Simulation summary

With MACE-MPA-0 (machine-learned potential), we obtain for ZnBi2SiO6 [R3] a bulk elastic modulus of 94 GPa. With GGA-PBEsol, we obtain for HfN [P6_3/mmc] a bulk elastic modulus of 286 GPa. When HfN (Fm-3m) is measured, the bulk modulus is 260 GPa. With PET-OMAD-S+D3(BJ) (machine-learned potential), we obtain for Ga2TeSe [P-3m1] a bulk elastic modulus of 37 GPa. Calculations on β-Mg3As2 with BLYP+D3(BJ) yield a bulk elastic modulus of 64 GPa. Calculations on KSrNbSbO6 [F-43m] with MACE-MPA-0 (machine-learned potential) yield a bulk elastic modulus of 98 GPa. With SevenNet-l3i5 (machine-learned potential), we obtain for VGeSi [Fdd2] a bulk elastic modulus of 169 GPa. With GGA-PBEsol, we obtain for GaAlP2 [P3m1] a bulk elastic modulus of 86 GPa. With MACE-MPA-0 (machine-learned potential), we obtain for PbAl2TiO6 [P4/mmm] a bulk elastic modulus of 169 GPa. Calculations on TlAlPAs [R3m] with PET-OMat-S (machine-learned potential) yield a bulk elastic modulus of 56 GPa. Calculations on In3PAs2 [Imm2] with GGA-PBE yield a bulk elastic modulus of 52 GPa. Calculations on SrHg [Pm-3m] (on the lattice of CaHg) with PET-OMAD-S (machine-learned potential) yield a bulk elastic modulus of 62 GPa. With PET-OMat-S (machine-learned potential), we obtain for CaCdSSe [Pmm2] a bulk elastic modulus of 41 GPa. Calculations on FeCo2Ni3 [C2/m] with EAM (force field) yield a bulk elastic modulus of 169 GPa. With GFN1-xTB (tight binding), we obtain for Ge3Sn [P-4m2] a bulk elastic modulus of 69 GPa. Calculations on w-AlN with PET-MAD-S 1.6+D3(BJ) (machine-learned potential) yield a bulk elastic modulus of 199 GPa. Measurements on AlN (P63mc) find a bulk modulus of 210 GPa (wurtzite, 300 K). With PET-OMAD-S (machine-learned potential), we obtain for WPBi [Pmn21] a bulk elastic modulus of 116 GPa.